Simulation summary

## tetragonal Ca2Zn4GeSi3 (#115), neutral Zn monovacancy (site 1 of 3), 30-atom cell, from the pure elements
r²SCAN results
formation enthalpy: 1.16 eV

## wurtz-stannite Cu2HgSiSe4, Nb atom occupying a Si lattice site, 1 in 4
TM results
total magnetization of the cell: 0.926 μB
maximum atom-resolved spin moment: 0.554 μB

## monoclinic BaTiO3 (#12), neutral O monovacancy (site 3 of 3), 30-atom cell
r2SCAN+rVV10 results
total magnetization of the cell: 2 μB
maximum atom-resolved spin moment: 0.394 μB

## BaZnIn3 (I4mm), (100) surface, 9.4 Å film
PBEsol results
mean density of states in a window of roughly ±0.2 eV centred on EF: 0.639 states/eV per atom

## orthorhombic Cd2SeTe (#26), (010) face, 7.7 Å film
PBEsol results
γ_surf: 0.24 J m⁻²

## tetragonal Fr2MgF4 (#139), (100) face, 10.5 Å film
PBEsol results
valence band maximum below the vacuum level: 5.78 eV

## tetragonal Cr3B2 (#127)
PBEsol results
lowest zone-center optical phonon frequency (negative if imaginary): 223.7 1/cm

## cubic Cs2NaTiCl6 (#225)
PET-OMat-S (machine-learned potential) results
formation energy per atom: -2.02 eV per atom

## trigonal Hf2TiV2S10 (#164), neutral Ti antisite on the vanadium site, 45-atom cell
r²SCAN results
mean density of states in a window of roughly ±0.4 eV centred on EF: 0.285 states/eV per atom
spin polarisation near the Fermi level: 77.59 %
total magnetization of the cell: 5.024 μB
maximum atom-resolved spin moment: 1.275 μB

## orthorhombic WV2IrO8 (#44), neutral O monovacancy (site 4 of 4), 36-atom cell, from the pure elements
r²SCAN results
formation enthalpy: 4.30 eV

## orthorhombic ScZr2Bi (#63), (001) face, 8.5 Å film
BEEF-vdW results
mean density of states in a window of roughly ±0.2 eV centred on EF: 1.233 states/eV per atom

## tetragonal AcZnAsO (#129), (101) face, 7.6 Å film
PBEsol results
EA: 3.20 eV

## tetragonal Cs2PbCl2Br2 (#139), (100) face, 14.0 Å film
r²SCAN results
γ_surf: 0.13 J m⁻²

## trigonal HgZn3Se2Te2 (#156), Mg atom occupying a Zn lattice site (next to 4 Se), 1 in 12
PBEsol results
computed E_LUMO − E_HOMO: 0.000 eV

## monoclinic Cd3Hg4Te7 (#8), Ag atom occupying a Hg lattice site (site 2 of 4), 1 in 8
r²SCAN results
cell length a: 33.17 Å
length of lattice vector b: 4.639 Å
cell parameter along the c axis: 6.495 Å
mean distance between the dopant and its 4 nearest neighbours: 2.763 Å
per-atom volume change ΔV/V0: -1.089 %

## monoclinic FeNb2S6 (#12), 2D sheet, 1 layer
PBEsol+DMFT results
largest local d moment surviving at long times in the paramagnet: 2.137 μB
max. d-shell μ_inst: 2.425 μB

## MgSc3Ni2 (P4/mmm), (110) surface, 6.7 Å film
HSE06 results
remark: doubtful: it includes the strain energy of another functional's geometry
γ_surf: 1.21 J m⁻²

## Mg5S4Se (I4/mmm), (100) surface, 5.6 Å film
SG4 results
valence band maximum below the vacuum level: 3.93 eV

## tetragonal Rb2NaZrOF5 (#107), (100) face, 12.3 Å film
HSE06 results
EA: 1.49 eV

## rhombohedral LaYSbBi (#160), Zr atom occupying a La lattice site, 14.3% Zr
r²SCAN results
cell length a: 4.517 Å
cell parameter along the c axis: 22.07 Å
mean distance between the dopant and its 6 nearest neighbours: 3.079 Å
per-atom volume change ΔV/V0: -2.628 %

## Sc2S3 (Fddd), Se substituting for S (site 2 of 2), 1 in 24
TM results
remark: doubtful: it includes the strain energy of another functional's geometry
substitution energy E_sub: 0.51 eV

## monoclinic Cs2HfF4Cl2 (#12), neutral Cl monovacancy, 36-atom cell, from the pure elements
PBEsol results
formation enthalpy: 4.36 eV

## MgYSc4 (P4/mmm)
r²SCAN results
mean density of states in a window of roughly ±0.4 eV centred on EF: 1.512 states/eV per atom

## HfNiAl5 (P4/mmm), neutral Ni vacancy, 28-atom cell, from the pure elements
vdW-DF2 results
remark: doubtful: it includes the strain energy of another functional's geometry
formation enthalpy: 1.73 eV

## Sr2MgZn, (110) film, about 8 Å thick
v2-sregTM results
remark: doubtful
mean density of states in a window of roughly ±0.2 eV centred on EF: 1.134 states/eV per atom

## MnNiSn (P63/mmc), (11-20) surface, 4.3 Å film
r²SCAN results
magnetic moment per atom: 1.52 Bohr magnetons per atom

## tetragonal SrNi2Si2 (#139), (101) face, 11.2 Å film
HISS results
work function: 4.43 eV

## rhombohedral Mg8Ag6Sn (#148), (0001) face, 11.2 Å film
PBEsol results
computed E_gap: 0.00 eV

## rhombohedral Hf3Ti4N7 (#160)
TM results
remark: doubtful: it includes the strain energy of another functional's geometry
formation energy per atom: -1.83 eV per atom

## cubic Co3Si (#225), Ge atom occupying a Si lattice site, 1 in 8
LDA results
mean density of states in a window of roughly ±0.4 eV centred on EF: 1.461 states/eV per atom
spin polarisation near the Fermi level: -64.57 %
total magnetization of the cell: 26.41 μB
maximum atom-resolved spin moment: 1.284 μB

## Nb5Ga3 (I4/mcm), (101) surface, 9.0 Å film
PBEsol results
work function: 4.15 eV

## tetragonal RbAuO (#139)
HSE06 results
elastic constant C44: 7.46 GPa
ν_VRH: 0.311
polycrystalline longitudinal elastic wave velocity vl: 2.552 km/s
polycrystalline transverse sound velocity: 1.337 km/s
Debye temperature from elastic wave velocities: 152.9 K